First-principles data

[PET-MAD-S 1.6 (machine-learned potential)] InWAs3 [R-3c]: c11 = 186.9 GPa, c12 = 143.7 GPa, c13 = 70.56 GPa, c33 = 109.9 GPa, c44 = -6.87 GPa
[PET-MAD-S 1.6 (machine-learned potential)] Si1 Sn1 [Pmma], -2.4% equibiaxial strain in (100): average volume per atom = 26.2 Å3/atom
[DFT-PBEsol] K1 Mg1 N2 Y1 [P4̄m2], at 3 gigapascals: average volume per atom = 19.7 Å3/atom
[DFT-PBEsol] Ga1 S1, freestanding sheet: ionization potential = 6.18 eV